Simulation summary

formula	space group	system	theory	remark	result	measured
cubic BAs	F-43m	(110) surface, 15.3 Å film	DFT-PBE	-	mean nearest-neighbour distance 2.060 Å; film thickness t from the outermost nuclear positions 13.94 Å; shortest interatomic distance 2.008 Å	-
TiSnS4	P3m1	-	PBE+D3(BJ)	-	theoretical widest band gap in the vicinity of the Fermi level 0.365 eV; theoretical energy gap between occupied and unoccupied states 0.365 eV	-
SnSSe	P3m1	sheet, 1 layer	revPBE+D3(BJ)	doubtful	E_vac − E_VBM 6.18 eV	-
beta-tin silicon(001)	I41/amd, tetragonal	12.4 Å film	PET-OMAD-S (machine-learned potential)	-	surface energy γ 1.15 J/m^2	Si (Fd-3m): surface energy 1.24 J/m² (single crystal, solid-vapour)
beryllium oxide(001)	P42/mnm, tetragonal	4.0 Å film	Tersoff (force field)	-	surface energy γ 1.58 J/m^2	-
Cu2NI	C2, monoclinic	-	PBE+D4	-	mean atomic volume 19.9 Å^3/atom	-
Sb4Se3Te3	C2/m	(010) surface, 8.3 Å film	DFT-PBEsol	-	theoretical min. direct gap 0.743 eV	-
gold(III) oxide(010)	Fdd2, orthorhombic	6.4 Å film	DFT-PBE	-	electron affinity (EA) 6.43 eV	-
AlFeCo2(110)	P4/mmm, tetragonal	6.1 Å film	DFT-PBE	-	electronic density of states near the Fermi level (within about 0.2 eV) 0.748 states/eV per atom; spin polarization ratio near the Fermi energy -44.02 %; largest local spin magnetic moment μ_spin 2.831 μ_B	-
Sn3S2Te2Se2	-	sheet	PET-OMat-S (machine-learned potential)	-	E_form -0.26 eV per atom	-
AlGaScN3	I4mm, tetragonal	Sn_Al defect, under -2% of biaxial strain in the (001) plane, 1 in 5	DFT-PBEsol	-	theoretical widest band gap in the vicinity of the Fermi level 0.810 eV; theoretical energy gap between occupied and unoccupied states 0.000 eV	-
D022 titanium trialuminide(100)	I4/mmm, tetragonal	3.8 Å film	DFT-PBEsol	-	electron work function 4.31 eV	-
Heusler GaMnCo2	Fm-3m, cubic	-	DFT-PBEsol	-	mean atomic volume 11.1 Å^3/atom	-
AlBN2(11-20)	P3m1, trigonal	10.0 Å film	DFT-PBE	doubtful: it includes the strain energy of another functional's geometry	surface energy γ 0.90 J/m^2	-
ordered AlAs0.5Sb0.5	Pmm2, orthorhombic	-	DFT-PBE	-	mean atomic volume 26.7 Å^3/atom	-
trigonal Se	P3221	neutral Cu interstitial, 27-atom cell, from the pure elements	PET-OMat-S+D3(BJ) (machine-learned potential)	-	defect formation enthalpy ΔHf 0.84 eV	-